According to DD-PBE0, an interstitial O2 molecule in a-InGaO with In:Ga = 1:2 (next to a void, where at charge 0 it settles as molecular O2 in the triplet state, both O atoms lacking bonds to metal cations) (remark: a learned potential made the glass; not checked against measurements, and a related check on crystals missed; one site in one model) has a transition level ε(0/2−) measured down from the CBM of 1.48 eV, a transition level ε(0/1−) measured down from the CBM of 1.92 eV and a transition level ε(1−/2−) measured down from the CBM of 1.04 eV.
At the PBE0-D3(BJ) level, gaseous GeH2I2 shows a Ge-H bond distance, center to ligand of 1.522 Å, a Ge-I bond distance, center to ligand of 2.504 Å, an intrinsic atomic orbital (IAO) charge of the central Ge atom of 0.41 e and a central-atom Ge charge from Bader charge analysis of 1.26 e.
According to DD-RSH-CAM, strontium at the silicon position in beta-Si3N4 (remark: this charge state isn't settled) has a nearest-neighbour Sr–N distance, charge state -2 of 2.33 Å and a displacement of Sr from the lattice site in charge state -2 of 2.23 Å.
At the transition-state theory on rev-vdW-DF2//r2SCAN+rVV10 level, the etch step *HfF4 + HCl(g) → *HfF4-Cl + H (on 1 O) (HCl splitting its H-Cl bond) on fluorinated m-HfO2(-111), F areal density 18.3 × 10¹⁴ cm⁻² (initial bond lengths at one Hf site: Hf–O 1.96, 1.98, 2.22 Å, Hf–F 2.01, 2.05, 2.14, 2.34 Å, cell area 1.31 nm²) (remark: not checked against measurements; the surface is metastable, as it has a lower form) shows a log10 of the gas-surface reaction rate per open site in s⁻¹ at 1 Torr and 25 °C, gas phase as the initial state of -13.2, a log10 of the gas-surface reaction rate per open site in s⁻¹ at 1 Torr and 250 °C, gas phase as the initial state of -6.6, a log10 of the gas-surface reaction rate per open site in s⁻¹ at 1 Torr and 600 °C, gas phase as the initial state of -3.0, a log10 of the first-order rate constant in s⁻¹ for reaction of the adsorbed reactant at 25 °C of -7.2 and a log10 of the first-order rate constant in s⁻¹ for reaction of the adsorbed reactant at 250 °C of 1.1.
At the HSE06 ΔSCF on r2SCAN+rVV10 geometries level, a surface P atom (bonded to 3 In, and to Mo of the adsorbate; 0.4 Å below the adsorbate-free surface's top heavy atom) beside the adsorbed product of the step MoO2Cl2 → MoO2Cl* + Cl* on clean InP(110) (coverage 0.68 × 10¹⁴ cm⁻²) (remark: its lab check passed, but had no case like this; the product may have lower forms) shows a P 2p3/2 core ionization energy (relative to the vacuum level of the surface with no adsorbate, calibrated using one experimental peak) of 134.07 eV and a P 2p3/2 binding energy shift relative to the substrate peak of 0.72 eV.
At the r2SCAN+rVV10//rev-vdW-DF2 level, the reaction H2O* → OH* + H* on Si-terminated tetragonal MoSi2(112) precovered with 14.5 O per nm² (1.24 nm² cell) (remark: the same calculation in rev-vdW-DF2 missed its lab check on clean surfaces' barriers; the surface itself rearranges; the layer rearranges into a lower form than its reference; the layer has a lower arrangement that the search missed; the barrier may be too high, as the path starts above the reactants' lowest state; the layer rearranges into a higher form than its reference, and a lower one may exist; may include a further rebuilding of the surface) shows an E_a of the reverse step, with the products adsorbed apart as the reference of 1.67 eV.
At the harmonic transition-state theory on r2SCAN+rVV10//rev-vdW-DF2 level, the dissociation of adsorbed AlBr into adsorbed Al and Br on W(110) (remark: the same calculation in rev-vdW-DF2 missed its lab check on barriers; an earlier saddle may be higher) shows a log10 of the forward rate constant in s⁻¹ at 200 °C of 9.5, a log10 of the forward rate constant in s⁻¹ at 300 °C of 10.0, a log10 of the forward rate constant in s⁻¹ at 400 °C of 10.3, a log₁₀(k_−1/s⁻¹), reverse step, per site with θ = 1 for each reacting adsorbate, T = 300 °C of 6.9 and a log10 γ at 300 °C, γ = reaction probability per gas-surface collision of 0.0.
At the HSE06 ΔSCF on r2SCAN geometries level, an O atom (of a hydroxyl; neighbours Zn at 1.98 Å (which has 5 O), Zn at 2.14 Å (5 O), In at 2.36 Å (6 O); H at 0.967 Å; 0.97 Å from the defect) at interstitial H (charge -1; as a hydroxyl; nearest metals Zn at 2.5 Å, Zn at 2.5 Å, Ga at 2.7 Å, In at 2.9 Å and Ga at 3.0 Å) in amorphous form of InGaZnO4 (remark: a learned potential made the glass; it may ionize in a larger cell; metals trap two of the electrons, and in HSE06 such forms are almost never as stable as charge +1; without the cell's charged background, about 0.2 eV higher per unit of positive charge) shows an O 1s binding energy relative to the average for oxygen in the defect-free film of 1.05 eV.
At the RPBE//r2SCAN+rVV10 level, the etch step (*O)SiF3 + CF2(g) → SiF3-CF2-*O (CF2 inserting into the Si-O back bond; once the site has reacted with 2 HF) on amorphous SiO2 slab with an areal density of 4.1 OH per nm² (reactant-state bonds at one Si centre: r(Si–F) = 1.56/1.57/1.57 Å, r(Si–O) = 1.60 Å, cell area = 1.45 nm²) (remark: not checked against measurements; one patch of a glass that a learned potential made; one site of one small amorphous model; the surface is metastable, as it has a lower form) shows a reactant adsorption energy before reaction (negative means binding) of -0.05 eV, a reaction energy relative to the separated reactants of -0.50 eV and a reaction energy from the separated reactants to the product, at the best site found of -0.48 eV.
At the harmonic transition-state theory on r2SCAN+rVV10//rev-vdW-DF2 level, the reaction Ir(EtCp)(chd)* + O* → Ir(cyclo[C(CHCH3)CHCHCHCH])(chd)* + OH* on Ir(111) (chd: 1,3-cyclohexadiene) (remark: the same calculation in rev-vdW-DF2 missed its lab check on barriers) shows a log10 of the forward rate constant in s⁻¹ at 200 °C, per site at unit coverages of -1.5, a log10 of the forward rate constant in s⁻¹ at 300 °C, per site at unit coverages of 1.3, a log10 of the forward rate constant in s⁻¹ at 400 °C, per site at unit coverages of 3.3 and a log₁₀(k_−1/s⁻¹), reverse step, per site with θ = 1 for each reacting adsorbate, T = 300 °C of -24.0.
According to PBE0-D3(BJ)//ωB97X-D3(BJ), the gas-phase ion-pair formation e⁻ + SH(NMe2) → S(NMe2)⁺ + H⁻ + e⁻ (remark: not checked against measurements) has an E_th (thermochemical, 0 K) of 10.04 eV.
According to rev-vdW-DF2, one nickel atom incorporated on the silicon sublattice in the outermost plane of the silicon-terminated (10-12) face of NbSi2 (optimized geometry has Ni off its nominal site) (remark: this method missed its lab check on pure metals) has a substitutional formation energy referenced to ferromagnetic solid Ni and to solid Si of 1.22 eV and a segregation energy E_seg with respect to the same type of site at a depth of 4.1 Å (negative if this site is favoured) of -0.06 eV.
According to BEEF-vdW on rev-vdW-DF2 geometries, an ordered monolayer of the alkyne C20H38 (Si-H* + R-C≡CH → Si-CH=CHR*, R = octadecyl) on H-terminated Si(100)-(2×1) (one H per dimer atom) (3.38 × 10¹⁴ molecules/cm², 2 per cell) (remark: not checked against measurements) has a grafting energy per molecule from the vapour onto the ungrafted surface (favourable when negative) of -2.75 eV.
At the DD-r2SCAN level, interstitial vanadium (V, which isn't a vacancy) in zinc-blende SiGe [F-43m] (an ordered alloy, net spin 4 μB at charge +1 and 3 μB at charge 0, in a metastable form at charge 0) (remark: a lower electronic state was found; from an extrapolated curve; such barriers missed their lab check, and real ones can be far lower) shows a classical electron trapping barrier from configuration-coordinate potential energy curves, defect charge +1 before capture of 0.00 eV and a non-radiative electron-capture barrier by Marcus theory, starting from charge state +1 of 0.00 eV.
According to r2SCAN, a regular In-O bond near the interface of amorphous HfO2 on amorphous In3GaZn2O8 (2.3 Å into the amorphous In3GaZn2O8 from interface 1, total charge 0, reaction: among the atoms of In-O + HF, a step that breaks O-H and forms O-H) (remark: one path at one site in one model; a more direct path may be much lower; only H's modes are counted; not checked against measurements) has a ZPE correction to the forward barrier (H) of -0.047 eV, a zero-point energy correction to the forward activation energy, with deuterium of -0.034 eV, a ΔE_ZPE,rev (H) of -0.059 eV, a zero-point energy correction to the reverse barrier for deuterium of -0.042 eV, a ZPE correction to the reaction energy (H) of 0.011 eV and a reaction ZPE change, products minus reactants, with D of 0.008 eV.
At the DLPNO-CCSD(T)/CBS//B3LYP-D4 plus ωB97M-V/SMD solvation level, the aqueous cleavage of the Si-H bond of SiF3-H by water (3 further explicit waters, in pure water, associative path) (remark: this method missed its lab check; in ωB97M-V/SMD it lies below a neighboring minimum, so is no barrier from that side) shows a free energy of the hydrogen-transfer transition state TS2 with respect to the isolated reactants at 25 °C of 16.6 kJ mol⁻¹.